compound; symmetry; case; method; remark; result
beta-silicon nitride; -; Os_Si center, ground-state configuration in each charge state; DFT-HSE06; "the supercell may bias an open shell's anisotropy; not checked against measurements"; "lowest of the three principal elastic dipole components, charge -1, Fermi level pinned to the VBM (positive = lattice dilation) 1.2 eV; median eigenvalue of P_ij for q = -1 and E_F = E_v (positive = lattice expansion) 13.4 eV; largest principal elastic dipole component, q = -1, Fermi level referenced to and set at the VBM (positive sign for lattice dilation) 21.8 eV"
aluminum nitride; -; Pᵢ center, most stable configuration on the diffusion path; DFT-HSE06; not checked against measurements; "lowest of the three principal elastic dipole components, charge -1, Fermi level pinned to the VBM (positive = lattice dilation) 20.9 eV; median eigenvalue of P_ij for q = -1 and E_F = E_v (positive = lattice expansion) 32.9 eV; largest principal elastic dipole component, q = -1, Fermi level referenced to and set at the VBM (positive sign for lattice dilation) 34.0 eV"
4H-silicon carbide; P6₃mc; O_C–O_C complex, ground-state configuration in each charge state; DFT-r2SCAN; not checked against measurements; "lowest of the three principal elastic dipole components, charge +2, Fermi level pinned to the VBM (positive = lattice dilation) -14.6 eV; median eigenvalue of P_ij for q = +2 and E_F = E_v (positive = lattice expansion) -4.7 eV; largest principal elastic dipole component, q = +2, Fermi level referenced to and set at the VBM (positive sign for lattice dilation) 25.8 eV"
alpha-alumina; -; C_Al–Oᵢ complex, ground-state configuration in each charge state; DFT-HSE06; not checked against measurements; "lowest of the three principal elastic dipole components, charge -1, Fermi level pinned to the VBM (positive = lattice dilation) 8.3 eV; median eigenvalue of P_ij for q = -1 and E_F = E_v (positive = lattice expansion) 27.8 eV; largest principal elastic dipole component, q = -1, Fermi level referenced to and set at the VBM (positive sign for lattice dilation) 37.8 eV"
monoclinic hafnium oxide; -; Te_O center, ground-state configuration in each charge state; DD-r2SCAN; not checked against measurements; "lowest eigenvalue of the elastic dipole tensor in charge state 0 (positive for lattice expansion) 5.9 eV; second-largest principal component of the elastic dipole tensor for charge state 0 (positive if the defect expands the lattice) 19.4 eV; maximum eigenvalue of the elastic dipole tensor P_ij for q = 0 (positive = expansive) 42.3 eV"
silicon; -; C_Si–In_Si complex, ground-state configuration in each charge state; DFT-HSE06; -; "lowest eigenvalue of the elastic dipole tensor in charge state 0 (positive for lattice expansion) -13.1 eV; second-largest principal component of the elastic dipole tensor for charge state 0 (positive if the defect expands the lattice) -6.6 eV; maximum eigenvalue of the elastic dipole tensor P_ij for q = 0 (positive = expansive) -2.9 eV"